First-principles data

compound	symmetry	system	theory	remark	result
Ni2AlO4	Fd-3m, #227	-	r2SCAN+U	-	NN Al–O separation 1.79 Å; NN Ni–O separation 2.01 Å
Cs3SbS4·H2O	P21/c, #14	(100) facet, top layer S, then Cs	r2SCAN+rVV10	-	perpendicular relaxation of the outermost sulfur atoms away from the slab's central plane -0.01 Å
ZnO	-	V migration by the interstitial mechanism, wurtzite, charge +3, unpaired electrons: 2	RPA+ on r2SCAN's orbitals	In r2SCAN a form with the displaced host atom further from the guest, or the host further rearranged, lies up to 0.3 eV below the lowest compact form; this method missed its lab check	3D migration barrier 1.29 eV
YMo2SbO9	C2/c, #15	Mo-site Cr (CrMo), Wyckoff position 8f (0.25, 0.19, 0.7), at the chemical potential limit most favorable to the defect	r2SCAN with HSE06 band edges	further charges may be stable	E_form at the VBM (q = 0) 1.89 eV; E_form at the VBM (q = -1) 4.93 eV; E_form at the VBM (q = -2) 8.50 eV
Ni2GeO4	Fd-3m	(111) surface, ending in half a plane of Ni over 4 O	r2SCAN+U	-	occupied surface-state energy referenced to the valence band top 0.30 eV; lowest empty surface level below the bottom of the conduction band 1.03 eV; isotropic surface stress f (tensile positive) -1.0 N/m
M-type LuTaO4	C2/c	O vacancy, site 8f at 0.25 0.47 0.22	r2SCAN with HSE06 band edges	-	(+2/+1) CTL above the VBM 3.53 eV; (+2/+1) CTL below the CBM 2.19 eV; (+1/0) CTL above the VBM 3.83 eV; (+1/0) CTL below the CBM 1.89 eV; (0/−1) CTL above the VBM 5.09 eV; (0/−1) CTL below the CBM 0.63 eV
zinc monoselenide (ZnSe)	F-43m, #216	Ni_i diffusion, zinc-blende, q = +1, unpaired electrons: 1	DFT (r2SCAN)	The search reached its limit of time before it had tried every likely hop, so a lower path is likelier than usual	3D migration barrier 0.14 eV
carbon (C)	-	Pd_i diffusion, diamond-cubic, q = 0	RPA+ on HSE06's orbitals	HSE06's own value at that k-point differs by 0.64 eV from that with the cell's usual sampling, so the defect's levels disperse or its state differs	3D migration barrier 3.85 eV
tin(IV) oxide (SnO2)	P42/mnm, #136	interstitial vanadium diffusion, rutile, q = +3, unpaired electrons: 2	hybrid DFT (HSE06)	-	migration energy along [0 0 1] 0.79 eV
monoclinic hafnium molybdate	C2/c, #15	excess electron self-trapped as a small polaron	DFT (r2SCAN)	-	trapping energy E_trap 0.57 eV; energy level below the conduction band minimum 1.50 eV; structural distortion energy ΔE_dist 0.93 eV; barrier height for site-to-site hopping 0.24 eV
α-trilithium borate	-	O-site Cl (ClO), on the 4e position, fractional coordinates 0.14, 0.17, 0.72	r2SCAN with HSE06 band edges	-	emission FWHM at 300 K for hole capture in charge state -1 1.07 eV
Sr2Au3Ga4Si	P-4m2, #115	(001) facet, top layer Sr, then Ga	DFT (r2SCAN)	-	work function φ 2.14 eV
hafnium(IV) oxide (HfO2)	P21/c, #14	Mo_i diffusion, monoclinic, q = +2, unpaired electrons: 2	hybrid DFT (HSE06)	-	migration energy along [1 0 1] 2.81 eV
NaNbN2	R-3m, #166	(10-11) facet, top layer half a layer of Na, then N, from the bulk band edges	hybrid DFT (HSE06)	-	VBM depth below vacuum 4.03 eV
CaZrV2O8	I-4m2, #119	Ca-site Ho (Ho_Ca)	r2SCAN with HSE06 band edges	further charges may be stable	ZPL (h⁺ capture at q = 0) 3.51 eV; reorganization energy for hole capture by the q = 0 defect 0.99 eV; average vibrational quantum for hole capture by a center of charge 0 88 meV; lower bound on the electron–phonon coupling strength (Huang–Rhys S) for hole capture at defect charge 0 11.3; classical activation energy for non-radiative capture of a hole by the defect with charge 0 1.60 eV; luminescence band maximum for radiative capture of a hole by the defect with charge 0 2.52 eV
B-Ta2O5	C2/c	Er on Ta's site	hybrid DFT (HSE06)	further charges may be stable	full width at half maximum of the emission band at 300 K for electron capture at charge -1 0.78 eV
Sc3GaO6	R-3, #148	interstitial H atom (H_i)	hybrid DFT (HSE06)	-	(+1/−1) CTL above the VBM 4.16 eV; (+1/−1) CTL below the CBM 2.10 eV
Sr2BiScO6	P21/c, #14	O-site vacancy (VO), on the 4e position, fractional coordinates 0.25, 0.71, 0.04	r2SCAN with HSE06 band edges	further charges may be stable	unpaired-electron count n_unp at a net charge of +2 0.00; unpaired-electron count n_unp at a net charge of +1 1; unpaired-electron count n_unp at a net charge of 0 0.00
Fe13Ge3	Pm-3m, #221	(110) facet, top layer Fe7Ge, then Fe6Ge2	DFT (r2SCAN)	-	work function φ 4.69 eV
3R-copper(I) gallium oxide	-	O-site vacancy (VO)	r2SCAN with HSE06 band edges	further charges may be stable	zero-phonon line for electron capture in charge state +1 1.75 eV; reorganisation energy λ for electron capture by a centre of charge +1 0.56 eV; ⟨ħω⟩ (e⁻ capture, initial q = +1) 35 meV; Huang–Rhys factor S (lower bound, electron capture, q = +1) 15.9; configuration-coordinate crossing-point barrier for electron capture by the +1 charge state 0.63 eV; vertical emission energy for radiative electron capture by the +1 state 1.19 eV
Ba2BiIrO6	P-1, #2	(111) facet, top layer half a layer of Bi, then Ba	DFT (r2SCAN)	-	surface energy per unit area 0.61 J/m2
Zr6FeTe2	P-62m, #189	(21-30) facet, top layer Zr, then Zr, Zr, Te, Fe, Zr, half a layer of Zr and Zr and, on the other side, top layer half a layer of Zr, then Zr, Te, 2 Zr and Fe	DFT (r2SCAN)	-	γ_avg 1.33 J/m2; mean tensile surface stress averaged over in-plane directions 0.4 N/m
MgSnN2	Pna21	Li on Mg's site	r2SCAN with HSE06 band edges	further charges may be stable	zero-phonon line for electron capture in charge state 0 1.53 eV; reorganisation energy λ for electron capture by a centre of charge 0 0.54 eV; ⟨ħω⟩ (e⁻ capture, initial q = 0) 48 meV; Huang–Rhys factor S (lower bound, electron capture, q = 0) 11.1; configuration-coordinate crossing-point barrier for electron capture by the 0 charge state 0.46 eV; vertical emission energy for radiative electron capture by the 0 state 1.00 eV
4H-carborundum	P63mc, #186	B–C defect pair (BSi–CSi)	hybrid DFT (HSE06)	-	(+1/0) CTL above the VBM 0.35 eV; (+1/0) CTL below the CBM 2.79 eV; (0/−1) CTL above the VBM 0.84 eV; (0/−1) CTL below the CBM 2.30 eV